{"formula": "Ti3Te2", "sg": "I4/mmm", "case": "in the unit cell of Hf3Te2", "xc": "PBEsol+DMFT", "long-time d-shell moment in the paramagnet (maximum over sites) [μB]": 0.341, "max. instantaneous d moment [μB]": 1.701, "quasiparticle mass renormalisation": 1.308}
{"formula": "CoGa2Se4", "sg": "I-42m", "case": "(001) in-plane biaxial strain of +0.75%", "xc": "PBEsol+DMFT", "long-time d-shell moment in the paramagnet (maximum over sites) [μB]": 2.833, "max. instantaneous d moment [μB]": 2.873}
{"formula": "ZrRu2Sn", "sg": "Fm-3m", "case": "(001) in-plane biaxial strain of -1%", "xc": "PBEsol+DMFT", "long-time d-shell moment in the paramagnet (maximum over sites) [μB]": 0.000, "max. instantaneous d moment [μB]": 1.434}
{"formula": "YMnFeSi2", "sg": "I-4m2", "xc": "PBEsol+DMFT", "long-time d-shell moment in the paramagnet (maximum over sites) [μB]": 2.029, "max. instantaneous d moment [μB]": 2.610}
{"formula": "L12 TiAl3", "sg": "Pm-3m", "xc": "PBEsol+DMFT", "long-time d-shell moment in the paramagnet (maximum over sites) [μB]": 0.168, "max. instantaneous d moment [μB]": 1.656, "quasiparticle mass renormalisation": 1.128}
{"formula": "WVS3Se", "sg": "P3m1", "case": "+1.5% equibiaxial strain in (0001), other strain components zero", "xc": "PBEsol+DMFT", "long-time d-shell moment in the paramagnet (maximum over sites) [μB]": 0.542, "max. instantaneous d moment [μB]": 1.832, "quasiparticle mass renormalisation": 1.532}
{"formula": "L21 MnCo2Al", "case": "(001) in-plane biaxial strain of +0.8%", "xc": "PBEsol+DMFT", "long-time d-shell moment in the paramagnet (maximum over sites) [μB]": 3.234, "max. instantaneous d moment [μB]": 3.458}
{"formula": "Cd2MnI5Cl", "sg": "Cm", "case": "uniaxial strain ε = +1.5% along [100]", "xc": "PBEsol+DMFT", "long-time d-shell moment in the paramagnet (maximum over sites) [μB]": 4.870, "max. instantaneous d moment [μB]": 4.883}
{"formula": "Zr3TiBi2P2", "sg": "P3m1", "xc": "PBEsol+DMFT", "long-time d-shell moment in the paramagnet (maximum over sites) [μB]": 0.108, "max. instantaneous d moment [μB]": 1.639, "quasiparticle mass renormalisation": 1.056}
{"formula": "Mg2MnI6", "sg": "C2/m", "xc": "PBEsol+DMFT", "long-time d-shell moment in the paramagnet (maximum over sites) [μB]": 4.871, "max. instantaneous d moment [μB]": 4.884}
{"formula": "VRuIrGa", "sg": "F-43m", "xc": "PBEsol+DMFT", "long-time d-shell moment in the paramagnet (maximum over sites) [μB]": 0.833, "max. instantaneous d moment [μB]": 1.942, "quasiparticle mass renormalisation": 1.713}
{"formula": "SrRu2O6", "sg": "P-31m", "xc": "PBEsol+DMFT", "long-time d-shell moment in the paramagnet (maximum over sites) [μB]": 0.794, "max. instantaneous d moment [μB]": 1.859, "quasiparticle mass renormalisation": 1.932}
{"formula": "MoWS6", "sg": "C2/m", "xc": "PBEsol+DMFT", "long-time d-shell moment in the paramagnet (maximum over sites) [μB]": 0.378, "max. instantaneous d moment [μB]": 1.807, "quasiparticle mass renormalisation": 1.140}
{"formula": "Ti2Ge2O7", "sg": "C2/m", "case": "in the unit cell of Ti2Si2O7", "xc": "PBEsol+DMFT", "long-time d-shell moment in the paramagnet (maximum over sites) [μB]": 0.958, "max. instantaneous d moment [μB]": 1.321}
{"formula": "T′-phase La2CuO4", "xc": "PBEsol+DMFT", "long-time d-shell moment in the paramagnet (maximum over sites) [μB]": 0.154, "max. instantaneous d moment [μB]": 0.729, "quasiparticle mass renormalisation": 1.463}
{"formula": "Heusler Co2FeIn", "xc": "PBEsol+DMFT", "long-time d-shell moment in the paramagnet (maximum over sites) [μB]": 2.676, "max. instantaneous d moment [μB]": 2.853}